According to r²SCAN, Cr3SiB4 (Pmmm) has a crystallographic density Dx of 5.65 g cm⁻³, an energy relative to competing phases of 36 meV/atom, a cohesive energy per atom of 5.30 eV atom⁻¹ and a Fermi-level density of states of 0.31 per eV per atom. According to HSE06+D3, brookite TiO2 (Pbca) has an E_form of -3.2 eV atom⁻¹. In experiments on it, the formation enthalpy is -941.8 kJ/mol (brookite, 298 K). At the r²SCAN level, Sc2O3 (scandium sesquioxide) (Pbcn) shows an E_form of -3.8 eV atom⁻¹. In experiments on Sc2O3 (cubic, Ia-3), the formation enthalpy is -1908.3 kJ/mol (298 K). At the r²SCAN+rVV10 level, Ba4Bi2Te (I-42d) shows an E_form of -1.5 eV atom⁻¹. At the rev-vdW-DF2 level, HfGeTe4 (Pmn21) shows an E_form of -0.4 eV atom⁻¹. According to HSE, WAs2Te2 (R3m) has a p-type Fermi surface complexity factor calculated with the HSE06 hybrid functional of 1.0, a smallest principal hole effective mass (HSE06) of 0.80 mₑ, a HSE06-calculated hole mass mh along the highest-mass direction of 1.00 mₑ, a HSE06 minimum direct VB1–VB2 splitting near the VBM of 0.84 eV, an assured p-type complexity factor at the HSE06 level of 1.0 and an assured hole density-of-states effective mass (HSE06) of 0.84 mₑ. According to HSE, CuTi3S6 (R-3) has a highest magnetic moment on any atom of 0.13 μ_B and a saturation magnetization of 0.03 T. According to r²SCAN+U, Bi2MnTiO6 (P21) has a magnetic moment of 0.0 μB/atom.